Computed values

formula, space group, system, functional, remark, result
quartz (silica), No. 154, "Sn-on-Si substitution next to a Zr-on-Si substitution, ground-state structure at each charge state q", DD-r2SCAN, not checked against measurements, "relaxation volume (charge +1, Fermi level at the valence band top) 15.0 Å³; relaxation volume (charge +1, Fermi level at the conduction band bottom) 35.7 Å³"
one F atom on freestanding h-BN monolayer with a 6-atom vacancy cluster (one hexagon), -, -, rev-vdW-DF2 on r2SCAN+rVV10 geometries, barely checked against measurements, "binding energy (at its deepest site, against the free atom, positive if bound) 5.77 eV; energy relative to ½ F2 (at its deepest site) -4.60 eV; energy relative to an adatom on the pristine sheet (at its deepest site) -3.69 eV"
HfO2 glass, -, "reaction Hf-O + H2S → Hf-SH + H-O of one molecule with one Hf-O bond, one typical site with d(Hf–O) = 2.28 Å, CN(attacked Hf) = 8 O, CN(leaving O) = 4 Hf, ∠Hf–O–Hf = 90°, 97° and 100° to this bond", r2SCAN on r2SCAN+rVV10 geometries, the same calculation in r2SCAN+rVV10 missed its lab check on reaction energies; a learned potential made the glass; other bonds change too; the search is unsure in glasses with a metal; the molecule falls apart with no barrier; includes a lasting rearrangement of the glass, "reaction energy (from the free gas and the empty glass, negative if favourable) 4.87 eV"
formation of CoCl* and Cl* from CoCl2* on the Co/Si-terminated CoSi(100) slab with N(CH3)2 preadsorbed at a surface density of 3.4 nm⁻², -, 1.17 nm² surface supercell, harmonic transition-state theory on optB88-vdW//rev-vdW-DF2, the same calculation in rev-vdW-DF2 missed its lab check on clean surfaces' barriers, "log10 of the forward rate constant in s⁻¹ (200 °C) 9.1; log10 of the forward rate constant in s⁻¹ (300 °C) 9.8; log10 of the forward rate constant in s⁻¹ (400 °C) 10.3; log10 of the backward rate constant in s⁻¹ (300 °C, per site at unit coverages) 3.8; log10 of the reaction probability per collision from the gas (300 °C, if the layer doesn't block it) 0.0"
hexagonal La2O3, P-3m1, "N on O's site next to N on O's site, charge +1, spin 1/2, on the O site with 6 La at a mean 2.73 Å and the O site with 4 La at a mean 2.39 Å, about Cs symmetry, nucleus: La with 2 N at 2.34 to 2.70 Å and 5 O at 2.35 to 3.01 Å, 2.7 Å from the atom with the most spin, mean of 2 alike", HSE06, this charge is never the stable one; the isotropic part lacks core polarization, principal ¹³⁹La hyperfine value (smallest in size) -6.34 MHz; principal ¹³⁹La hyperfine value (middle in size) 6.84 MHz; principal ¹³⁹La hyperfine value (largest in size) -8.26 MHz
anatase titanium dioxide, -, "Ni-on-Ti substitution, charge +1, spin 1/2, about Cs symmetry, nucleus: Ti with 6 O at 1.81 to 2.17 Å, 2.17 Å from the atom with the most spin", DD-PBE0 on HSE06 geometries, "hardly checked against measurements for such a metal; a lower, rearranged state exists", isotropic ⁴⁷Ti hyperfine coupling a 2.01 MHz; axial ⁴⁷Ti hyperfine coupling b (A∥ = a + 2b) 0.15 MHz
O3≡Si• dangling bond near the SiO2/Si(110) interface, -, "4.3 Å into the amorphous SiO2 from interface 2, total charge 0, reaction: Si• + HCl → Si-Cl + H", r2SCAN, one path at one site in one model; the path dips below its end; not checked against measurements, energy of the final state relative to the neutral dangling bond alone and HCl in the gas -0.24 eV
Ti(CH3NCH2)(N(CH3)2)Cl2 adsorbed on Si/Ti-terminated Ti5Si3(0001), -, -, rev-vdW-DF2, "the program warned about an electronic state; some starts fell apart, so it may be short-lived", longest C-N bond length within the adsorbate 1.49 Å; longest Ti-Cl bond length within the adsorbate 2.60 Å
theta-alumina, -, "Hf-on-Al substitution next to an interstitial H atom, ground-state structure at each charge state q", HSE06, the supercell may bias an open shell's anisotropy; not checked against measurements, "lowest principal value of the elastic dipole (positive if it expands the crystal) (charge -1, Fermi level at the valence band top) 17.4 eV; middle principal value of the elastic dipole (positive if it expands the crystal) (charge -1, Fermi level at the valence band top) 20.5 eV; highest principal value of the elastic dipole (positive if it expands the crystal) (charge -1, Fermi level at the valence band top) 22.6 eV"
the reaction RhCl(CO)2* → RhCl(CO)* + CO* on Rh(111) precovered with 11.9 Al per nm², -, 1.01 nm² cell, harmonic transition-state theory on r2SCAN+rVV10//rev-vdW-DF2, "the same calculation in rev-vdW-DF2 missed its lab check on clean surfaces' barriers; the search may have missed a lower arrangement of the layer; the slab's lower magnetic state isn't used; may be too fast, as any rise to the separated fragments isn't counted", log10 of the reaction probability per collision from the gas (300 °C) 0.0
elementary step AlH(CH3)2I(ads) + Cu(ads) → Al(CH3)2I(ads) + CuH(ads) on θ-CuAl2(101) (Al/Cu termination), -, -, harmonic transition-state theory on optB88-vdW//rev-vdW-DF2, the same calculation in rev-vdW-DF2 missed its lab check on barriers; an adsorbate has partly split; further bonds break past the saddle, "log10 of the backward rate constant in s⁻¹ (300 °C, per site at unit coverages) 11.3"
β-Si3N4(0001) with 6.0 NH2 and 6.0 NH per nm², -, "band of the antisymmetric Mo-F stretch of F bonded to Mo (mixed with the torsion of NH2 bonded to Si; one mode per cell) at the reacting site after the step N-MoF5* + NH3 → N-MoF4(NH2)* + HF (earlier: MoF6 binds at N-H and loses F as HF; one surface proton had also moved), 1.5 nm² cell", r2SCAN+rVV10, "not checked against measurements; the product may have lower forms; less sure, as it couples to atoms that were held", "infrared intensity (per cell, field normal to the surface) 4.8 km/mol"
single Co adatom on single-layer WS2 with its in-plane lattice constant expanded by 1.5% in both directions, -, -, r2SCAN+rVV10, this method missed its lab check on barriers, hopping diffusion barrier in the easiest direction 0.822 eV
MgF2(110), -, "reaction Mg(CF3COO)* + F* + CF3COOH(g) → Mg(CF3COO)2* + HF(g) at a top Mg atom (originally bonded to 5 F), surface unit cell of 1.58 nm²", r2SCAN+rVV10, not checked against measurements; a state may be metastable, reaction energy of the ligand's uptake 0.21 eV
the aqueous reaction NH2OH + SiH(GeH3)3 → SiH(GeH3)2(ONH2) + GeH4, -, "undissociated molecules at 1 mol/L in pure water, no explicit solvent", r2SCAN-D4/SMD//B3LYP-D4, checked against only a few measurements, Gibbs energy of reaction at 25 °C -38.0 kJ/mol
F diffusion along the (11-24)[1-100] symmetric tilt grain boundary in hcp Ru, -, -, PBEsol, the same calculation in r2SCAN missed its lab check, "activation energy including any defect formation (along [1-100]) 1.44 eV; activation energy including any defect formation (along [22-4-3]) 1.34 eV; activation energy in the easiest direction minus the bulk's -0.58 eV; activation energy in the easiest direction minus the bulk's, plus the segregation energy -2.55 eV"
Ga2O3 in the amorphous phase, -, "Ga atom (bonded to 4 O; 3.43 Å from the defect) (the lower in coupling of 2 such) at an O vacancy with one H 2.4 Å away (charge -1; as H on metal; the missing O was bonded to 4 Ga; the metals nearest to the vacant site are Ga at 1.2 Å, Ga at 1.5 Å, Ga at 3.2 Å, Ga at 3.4 Å and Ga at 3.4 Å)", r2SCAN, such values missed their lab check; a learned potential made the glass; metals trap two of the electrons, quadrupole coupling C_Q of ⁷¹Ga -25.6 MHz; field-gradient asymmetry η 0.51
second intermediate in the aqueous cleavage of the Nb-N bond of NbO(OH)2-NHNbO(OH)2 (a cluster model of the oxidised surface of a nitride of Nb) by HF, -, "3 further explicit waters, etchant at 1 mol/L, a path on which the metal first binds the new group; at this point: with the bond whole and a new group other than water on the metal", B3LYP-D4/C-PCM, -, Nb-N distance (bond to the leaving group) 2.279 Å; Nb-F distance (new bond) 1.965 Å; angle between the new bond and the bond to the leaving group 79 degrees
Cl on O's site in amorphous InGaZnO4 of low density (5.53 g/cm³), -, "at an O site originally bonded to Zn at 2.07 Å, In at 2.09 Å, In at 2.15 Å, Zn at 2.17 Å", DD-PBE0, a learned potential made the glass; not checked against measurements; one site in one model; one of its charges may have a lower form; includes a lasting rearrangement of the glass, transition level below conduction band (+1/-1) -0.03 eV
InSb (F-43m) with Mg replacing 3.12% of the In atoms (4.5×10²⁰ cm⁻³), -, "ordered neutral dopants, r2SCAN+rVV10 lattice parameters of the pristine host, spin-orbit coupling neglected", r2SCAN, the same calculation in HSE06 missed its lab check, rise of the absorption edge (undoped host with as many holes in rigid bands) 0.404 eV; optical effective mass (undoped host with as many holes in rigid bands) 0.375 m_e; unscreened plasma energy (undoped host with as many holes in rigid bands) 1.29 eV
diamond cubic silicon, -, "substitutional Al next to substitutional Te, ground-state structure at each charge state q", r2SCAN, -, lowest principal value of the elastic dipole (positive if it expands the crystal) (charge 0) 6.2 eV; middle principal value of the elastic dipole (positive if it expands the crystal) (charge 0) 11.6 eV; highest principal value of the elastic dipole (positive if it expands the crystal) (charge 0) 11.6 eV
parallel bilayer of MoSi2N4 sliding from AbBcBbA BcCaCcB to AbBcBbA CaAbAaC stacking, -, "ε_xx = ε_yy = -4%, atomic planes listed from the bottom, A/B/C for anions and a/b/c for cations", r2SCAN+rVV10, not checked against measurements, lattice constant (fixed at the lone layer's with this strain) 2.775 Å; change in the electrostatic potential step (vacuum above minus below) -163.0 mV; switchable 2D polarization (half the magnitude of the change in the vertical dipole per area) 0.722 pC/m; interlayer binding energy 27.04 meV/Å²; sliding barrier 9.23 meV per unit cell; sliding barrier per area 1.384 meV/Å²
aluminum interfacial diffusion at the coincidence-lattice interface of Rh(111) against O-terminated SiO2 α-quartz (0001), -, "13:4 surface unit cells, twist angle 13.9°, in-plane strain in SiO2 of -1.5% and -1.5%", PBEsol, "the same calculation in r2SCAN missed its lab check; an idealized interface; metastable, as the host can rebuild around the defect", migration barrier of the Al interstitial or interstitialcy (along [-101]) 1.43 eV; migration barrier of the Al interstitial or interstitialcy (along [1-21]) 1.43 eV
Co(acac)3* → Co(acac)2* + acac* on Co(0001), -, acac: acetylacetonate, RPBE//rev-vdW-DF2, this method puts whole depositions too far uphill, reaction energy (each species adsorbed separately) -0.06 eV
amorphous In-Ga-Zn-O (In:Ga:Zn = 1:3:6), -, "O atom (bonded to 2 Ga and 2 Zn; 2.99 Å from the defect) at an O vacancy holding one H (charge -1; as H on metal; the missing O was bonded to 2 Ga and 2 Zn; nearest metals Zn at 1.8 Å, Zn at 2.2 Å, Ga at 2.7 Å, Ga at 3.1 Å and Ga at 3.4 Å)", r2SCAN, "such values missed their lab check; a learned potential made the glass; it may ionize in a larger cell; metals trap two of the electrons, and in HSE06 such forms are almost never as stable as charge +1", quadrupole coupling C_Q of ¹⁷O -2.67 MHz; field-gradient asymmetry η 0.33
amorphous In-Ga-O with In:Ga = 3:1, -, "O atom (bonded to 2 In and 1 Ga; 3.74 Å from the defect) at an O vacancy holding one H (charge -1; as H on metal; the missing O was bonded to 3 In and 1 Ga; nearest metals In at 1.9 Å, In at 2.0 Å, Ga at 2.1 Å, In at 2.7 Å and Ga at 3.7 Å)", r2SCAN, "not checked against measurements; a learned potential made the glass; it may ionize in a larger cell; metals trap two of the electrons, and in HSE06 such forms are almost never as stable as charge +1; without the cell's charged background, about 0.2 eV higher per unit of positive charge; with the core hole its sign may differ", initial-state O 1s binding-energy shift (relative to its element's mean in the defect-free film) 0.10 eV; initial-state O 1s binding-energy shift (relative to the same atom without the defect) 0.13 eV
"GaN(10-10), with one OH on each top Ga and one H on each top N, after adsorbing 4.1 HF per nm²", -, 0.99 nm² cell, r2SCAN+rVV10, "a rebuilt layer, which a real surface needn't reach; from a provisional projection", mean H-N ICOHP (added H bonded to 1 N) -8.89 eV; mean H-N bond order ICOBI (added H bonded to 1 N) 0.86
Al(CH3)2* dissociation to Al(CH3)* and CH3* on Al–Co-terminated CoAl(110) with an adlayer of 14.3 Al atoms nm⁻², -, 0.91 nm² surface supercell, harmonic transition-state theory on RPBE//rev-vdW-DF2, "no saddle, as the path falls straight to the products", "log10 of the backward rate constant in s⁻¹ (300 °C, per site at unit coverages) -0.1"
2H-aluminum nitride, -, "Ge-on-Al substitution next to a missing Al atom, charge 0, spin 1, about C1 symmetry, nucleus: N with 3 Al at 1.87 Å, 3.47 Å from the atom with the most spin", HSE06, -, net p spin on the atom (in its PAW sphere) 0.493 electrons
Ru2Al3, No. 139, "vanadium-on-Al substitution, lowest-energy inequivalent site, rich limits bounded by the elemental phases or spontaneous vacancy formation, competing compounds not considered", r2SCAN, not checked against measurements, "solution energy (Ru-rich, V from bulk V) -0.92 eV; solution energy (Al-rich, V from bulk V) 0.35 eV"
zinc-blende indium phosphide, No. 216, "Si-on-P substitution, charge -1, Td symmetry, local vibrational mode: the only one, 3-fold degenerate", r2SCAN, -, isotope shift of the harmonic wavenumber (³⁰Si in place of ²⁸Si at the defect's Si) -8.2 cm-1
an intermediate of the gas-phase ligand exchange Cu(hfac)(cod) + AlH3 → CuH(cod) + AlH2(hfac), -, "singlet, with both the old and the new bonds; cod: 1,5-cyclooctadiene, hfac: hexafluoroacetylacetonate", PBE0-D3(BJ)//ωB97X-D3(BJ), not checked against measurements, enthalpy at 298 K relative to the separated reactants -140.5 kJ/mol